Simulation summary

DFT-LDA gives the point defect Cl_S in platinum disulphide (PtS2) (P-3m1) (under -0.8% of biaxial strain in the (0001) plane, 1 in 18) (remark: doubtful) a net spin moment of the cell of 0.001 μB and a largest spin moment on one atom of 0.000 μB. r2SCAN meta-GGA predicts that the point defect Al_Si in GeSiN2O (P2_1) (1 in 6) has a net spin moment of the cell of 1 μB and a largest spin moment on one atom of 0.175 μB. SevenNet-l3i5 (machine-learned potential) gives the (0 0 1) facet of potassium fluoride (KF) (Fm-3m) (21.3 Å film) a surface energy of 0.19 J/m2. r2SCAN meta-GGA gives the (1 1 0) facet of BaSrO2 (P4/mmm) (10.7 Å film) an electron affinity of 0.75 eV.